Computed values

According to scalar-relativistic r2SCAN, the isolated neutral Mo–Ta diatomic system (lowest electronic state found, spin-unrestricted) has a number of excess majority-spin electrons at a distance of 0.8 Å of 1, a number of excess majority-spin electrons at a distance of 0.9 Å of 1, a number of excess majority-spin electrons at a distance of 1 Å of 1, a number of excess majority-spin electrons at a distance of 1.1 Å of 1, a number of excess majority-spin electrons at a distance of 1.2 Å of 1 and a number of excess majority-spin electrons at a distance of 1.3 Å of 1. According to scalar-relativistic r2SCAN, the isolated neutral P–W diatomic system (lowest electronic state found, spin-unrestricted) has a number of excess majority-spin electrons at a distance of 0.6 Å of 1, a number of excess majority-spin electrons at a distance of 0.7 Å of 1, a number of excess majority-spin electrons at a distance of 0.8 Å of 1, a number of excess majority-spin electrons at a distance of 0.9 Å of 1, a number of excess majority-spin electrons at a distance of 1 Å of 1 and a number of excess majority-spin electrons at a distance of 1.1 Å of 1. According to scalar-relativistic LDA, the isolated neutral Be–Cr diatomic system (lowest electronic state found, spin-unrestricted) (remark: unlike r2SCAN's) has a number of excess majority-spin electrons at a distance of 0.125 Å of 2, a number of excess majority-spin electrons at a distance of 0.15 Å of 2, a number of excess majority-spin electrons at a distance of 0.2 Å of 2, a number of excess majority-spin electrons at a distance of 0.25 Å of 2, a number of excess majority-spin electrons at a distance of 0.3 Å of 2 and a number of excess majority-spin electrons at a distance of 0.4 Å of 2. At the scalar-relativistic r2SCAN level, the isolated neutral Cu–Os diatomic system (lowest electronic state found, spin-unrestricted) shows a number of excess majority-spin electrons at a distance of 0.35 Å of 1, a number of excess majority-spin electrons at a distance of 0.4 Å of 1, a number of excess majority-spin electrons at a distance of 0.45 Å of 1, a number of excess majority-spin electrons at a distance of 0.5 Å of 1, a number of excess majority-spin electrons at a distance of 0.7 Å of 1 and a number of excess majority-spin electrons at a distance of 0.8 Å of 3. According to scalar-relativistic r2SCAN, the isolated neutral Y–Cs diatomic system (lowest electronic state found, spin-unrestricted) (remark: spin-contaminated, so the true ground state's may differ) has a number of excess majority-spin electrons at a distance of 0.6 Å of 0.00, a number of excess majority-spin electrons at a distance of 1.5 Å of 0.00 and a number of excess majority-spin electrons at a distance of 1.6 Å of 0.00. At the scalar-relativistic CCSD(T) level, the isolated neutral Br–Sn diatomic system (lowest electronic state found, spin-unrestricted) (remark: unlike r2SCAN's) shows a number of excess majority-spin electrons at a distance of 0.7 Å of 1. According to scalar-relativistic CCSD(T), the isolated neutral Al–Rh diatomic system (lowest electronic state found, spin-unrestricted) (remark: unlike r2SCAN's) has a number of excess majority-spin electrons at a distance of 0.4 Å of 0.00, a number of excess majority-spin electrons at a distance of 0.45 Å of 0.00, a number of excess majority-spin electrons at a distance of 0.5 Å of 0.00 and a number of excess majority-spin electrons at a distance of 1 Å of 0.00. According to scalar-relativistic PBE0, the isolated neutral Tc–Ag diatomic system (lowest electronic state found, spin-unrestricted) (remark: unlike r2SCAN's) has a number of excess majority-spin electrons at a distance of 1.5 Å of 2. According to scalar-relativistic r2SCAN, the isolated neutral Ar–Tc diatomic system (lowest electronic state found, spin-unrestricted) has a number of excess majority-spin electrons at a distance of 0.6 Å of 1, a number of excess majority-spin electrons at a distance of 0.7 Å of 1, a number of excess majority-spin electrons at a distance of 0.8 Å of 1, a number of excess majority-spin electrons at a distance of 0.9 Å of 1, a number of excess majority-spin electrons at a distance of 1 Å of 3 and a number of excess majority-spin electrons at a distance of 1.1 Å of 3. At the scalar-relativistic r2SCAN level, the isolated neutral Si–Au diatomic system (lowest electronic state found, spin-unrestricted) shows a number of excess majority-spin electrons at a distance of 0.25 Å of 1, a number of excess majority-spin electrons at a distance of 0.3 Å of 1, a number of excess majority-spin electrons at a distance of 0.35 Å of 1, a number of excess majority-spin electrons at a distance of 0.4 Å of 1, a number of excess majority-spin electrons at a distance of 0.45 Å of 1 and a number of excess majority-spin electrons at a distance of 0.5 Å of 1. According to scalar-relativistic r2SCAN, the isolated neutral Te–Pb diatomic system (lowest electronic state found, spin-unrestricted) has a number of excess majority-spin electrons at a distance of 0.4 Å of 4, a number of excess majority-spin electrons at a distance of 0.45 Å of 2, a number of excess majority-spin electrons at a distance of 0.5 Å of 0.00, a number of excess majority-spin electrons at a distance of 0.6 Å of 4, a number of excess majority-spin electrons at a distance of 0.7 Å of 2 and a number of excess majority-spin electrons at a distance of 0.8 Å of 4. At the scalar-relativistic r2SCAN level, an isolated pair of neutral Nb atoms (lowest electronic state found, spin-unrestricted) shows a number of excess majority-spin electrons at a distance of 0.3 Å of 0.00, a number of excess majority-spin electrons at a distance of 0.35 Å of 2, a number of excess majority-spin electrons at a distance of 0.4 Å of 2, a number of excess majority-spin electrons at a distance of 0.6 Å of 0.00, a number of excess majority-spin electrons at a distance of 0.7 Å of 0.00 and a number of excess majority-spin electrons at a distance of 0.8 Å of 0.00. According to scalar-relativistic CCSD(T), the isolated neutral Cu–Y diatomic system (lowest electronic state found, spin-unrestricted) (remark: unlike r2SCAN's) has a number of excess majority-spin electrons at a distance of 1.8 Å of 0.00 and a number of excess majority-spin electrons at a distance of 2 Å of 0.00. At the scalar-relativistic r2SCAN level, the isolated neutral N–Kr diatomic system (lowest electronic state found, spin-unrestricted) shows a number of excess majority-spin electrons at a distance of 1.1 Å of 1, a number of excess majority-spin electrons at a distance of 1.2 Å of 1, a number of excess majority-spin electrons at a distance of 1.3 Å of 1, a number of excess majority-spin electrons at a distance of 1.4 Å of 1, a number of excess majority-spin electrons at a distance of 1.5 Å of 1 and a number of excess majority-spin electrons at a distance of 1.6 Å of 1. According to scalar-relativistic r2SCAN, the isolated neutral Pd–In diatomic system (lowest electronic state found, spin-unrestricted) has a number of excess majority-spin electrons at a distance of 1.4 Å of 1, a number of excess majority-spin electrons at a distance of 1.5 Å of 1, a number of excess majority-spin electrons at a distance of 1.6 Å of 1, a number of excess majority-spin electrons at a distance of 1.8 Å of 1, a number of excess majority-spin electrons at a distance of 2 Å of 1 and a number of excess majority-spin electrons at a distance of 2.2 Å of 1. According to scalar-relativistic r2SCAN, the isolated neutral C–Ne diatomic system (lowest electronic state found, spin-unrestricted) has a number of excess majority-spin electrons at a distance of 0.8 Å of 2, a number of excess majority-spin electrons at a distance of 0.9 Å of 2, a number of excess majority-spin electrons at a distance of 1 Å of 2, a number of excess majority-spin electrons at a distance of 1.1 Å of 2, a number of excess majority-spin electrons at a distance of 1.2 Å of 2 and a number of excess majority-spin electrons at a distance of 1.3 Å of 2.